RuCrBaP$_{2}$ in #119; r2SCAN meta-GGA; electric field gradient V$_{zz}$ at P: -1.97 ×10²¹ V/m²; asymmetry parameter of the electric field gradient at P: 0.36
InAg$_{2}$ in #63; r2SCAN meta-GGA; electric field gradient V$_{zz}$ at Ag: 0.93 ×10²¹ V/m²; asymmetry parameter of the electric field gradient at Ag: 0.01; electric field gradient V$_{zz}$ at In: 3.38 ×10²¹ V/m²; asymmetry parameter of the electric field gradient at In: 0.98; magnitude of the In quadrupole coupling constant: 63.0 MHz; highest NQR transition frequency for In: 9.63 MHz
RhScGe in #129; r2SCAN meta-GGA; volume: 17.4 Å³/atom
PdBiCa$_{2}$O$_{6}$ in #14; r2SCAN meta-GGA; ratio of absorption cross-section to particle volume for a small sphere suspended in water at wavelengths of 400 to 700 nm: 13 μm²/μm³; ratio of absorption cross-section to particle volume for a small sphere suspended in water at wavelengths of 700 to 1350 nm: 6.9 μm²/μm³